Ge3N4 [P31c], neutral N interstitial, 28-atom cell, N-rich
functional: GGA-PBE
remark: doubtful: it includes the strain energy of another functional's geometry
energy of formation: 3.90 eV

rutile (titanium dioxide), (001) surface, slab thickness = 7.4 Å
functional: GGA-PBE
electron affinity: 4.12 eV
expt.: TiO2 (rutile, P42/mnm): electron affinity = 4 eV

WSiC$_{2}$ [P6$_{3}$mc, hexagonal], (11-20) surface, slab thickness = 4.6 Å
functional: GGA-PBEsol
mean distance to the closest neighbouring atom: 1.876 Å
extent of the slab's atomic coordinates along the surface normal: 3.207 Å
shortest interatomic distance d$_{min}$: 1.821 Å

HfTi2Fe [P4/mmm], (110) surface, 4.2 Å film
functional: GGA-PBE
remark: doubtful: it includes the strain energy of another functional's geometry
surface formation energy: 1.71 J/m^2